MgS(100) with a BaMoO$_3$(100) overlayer by r2SCAN+rVV10 (remark: this method failed a lab check: work of separation) -> work of separation (WoS) 1.09 J m-2
Ca$_2$Si(100) with a Li$_2$CN$_2$(101) overlayer by r2SCAN+rVV10 -> work of separation (WoS) 0.750 J m-2, shortest nearest-neighbour distance across the interface 2.37 Å, interface dipole barrier -0.284 eV
AgCoO$_2$(10-12) with a ScPt(110) overlayer by r2SCAN+rVV10 (remark: this method failed a lab check: work of separation) -> work of separation (WoS) 3.36 J m-2
Au(111) with a Ni$_3$B(010) overlayer by r2SCAN+rVV10 -> work of separation (WoS) 3.58 J m-2, shortest nearest-neighbour distance across the interface 2.51 Å, Φ(Ni$_3$B) − Φ(Au) -0.332 eV
R-3m Ti5Al2C3(0001) on Ibam SiSe2(010) by r2SCAN+rVV10 (remark: this method failed a lab check: work of separation) -> work of separation (WoS) 2.75 J m-2
bcc W(110) with a ScPt(110) overlayer by r2SCAN+rVV10 -> work of separation (WoS) 4.18 J m-2, shortest nearest-neighbour distance across the interface 2.70 Å, Φ(ScPt) − Φ(W) -1.29 eV
P42/mnm IrO2(110) on P-421m BaS3(001) by r2SCAN+rVV10 (remark: this method failed a lab check: work of separation) -> work of separation (WoS) 1.69 J m-2
GaAs(110) with a rhombohedral BaTiO$_3$(11-20) overlayer by r2SCAN+rVV10 -> work of separation (WoS) 1.14 J m-2, shortest nearest-neighbour distance across the interface 1.97 Å, interface dipole barrier -1.73 eV
RbTmS$_2$(0001) with a Ta(111) overlayer, fit 2 by r2SCAN+rVV10 (remark: this method failed a lab check: work of separation) -> work of separation (WoS) 0.310 J m-2
Sc$_5$Si$_3$(0001) with an In(001) overlayer, fit 3 by r2SCAN+rVV10 -> work of separation (WoS) 2.14 J m-2, shortest nearest-neighbour distance across the interface 2.75 Å, Φ(In) − Φ(Sc$_5$Si$_3$) 1.62 eV
WS$_2$(0001) with a BaPdS$_2$(110) overlayer by r2SCAN+rVV10 -> work of separation (WoS) 0.378 J m-2, shortest nearest-neighbour distance across the interface 3.32 Å, interface dipole barrier -0.824 eV
Ag(111)/ε-TaN-type TaN(10−11) interface by r2SCAN+rVV10 -> interfacial cleavage energy 2.03 J m-2, adhesion work (no more than twice the surface energy of the metal) 2.03 J m-2, contact angle 50.5 deg, equilibrium interfacial distance d$_0$ 1.88 Å
Cu(111) on ZrN(110) (rock salt structure) by r2SCAN+rVV10 -> interfacial cleavage energy 2.73 J m-2, adhesion work (no more than twice the surface energy of the metal) 2.73 J m-2, contact angle 61.9 deg, equilibrium interfacial distance d$_0$ 2.25 Å
F-43m CdS(100) on Pmmm KAuO2(010) by r2SCAN+rVV10 -> work of separation (WoS) 0.638 J m-2, shortest nearest-neighbour distance across the interface 2.37 Å, interface dipole barrier 2.77 eV
Fm-3m Cu(100) on Pbcn CaNb2O6(010) by r2SCAN+rVV10 (remark: this method failed a lab check: work of separation) -> work of separation (WoS) 1.03 J m-2
AlP(110) with a Bi$_2$TeO$_6$(010) overlayer, fit 2 by r2SCAN+rVV10 -> work of separation (WoS) 1.90 J m-2, shortest nearest-neighbour distance across the interface 1.67 Å, interface dipole barrier -0.0793 eV
SrCaGe(101) with a BiNbO$_4$(100) overlayer by r2SCAN+rVV10 -> work of separation (WoS) 2.34 J m-2, shortest nearest-neighbour distance across the interface 2.21 Å, interface dipole barrier 1.83 eV
In$_6$S$_7$(001) with a WC(10-11) overlayer by r2SCAN+rVV10 (remark: this method failed a lab check: work of separation) -> work of separation (WoS) 2.32 J m-2
rhombohedral Al$_2$O$_3$(0001) with a HfS$_2$(0001) overlayer by r2SCAN+rVV10 -> work of separation (WoS) 0.442 J m-2, shortest nearest-neighbour distance across the interface 2.63 Å, interface dipole barrier -0.290 eV
ThO$_2$(111) with a ScPd$_3$(100) overlayer, fit 3 by r2SCAN+rVV10 (remark: this method failed a lab check: work of separation) -> work of separation (WoS) 1.23 J m-2
Fm-3m Ag(111) on Pna21 MgGeN2(010) by r2SCAN+rVV10 (remark: this method failed a lab check: work of separation) -> work of separation (WoS) 1.29 J m-2
CaF$_2$(111) with a TiS$_3$(001) overlayer, fit 2 by r2SCAN+rVV10 -> work of separation (WoS) 0.313 J m-2, shortest nearest-neighbour distance across the interface 3.11 Å, interface dipole barrier -0.0124 eV
CaTiO$_3$(001) with a TiC(100) overlayer by r2SCAN+rVV10 (remark: this method failed a lab check: work of separation) -> work of separation (WoS) 1.41 J m-2
Si(100) with a perovskite CaSnO$_3$(010) overlayer, fit 3 by r2SCAN+rVV10 -> work of separation (WoS) 2.16 J m-2, shortest nearest-neighbour distance across the interface 1.65 Å, interface dipole barrier -1.01 eV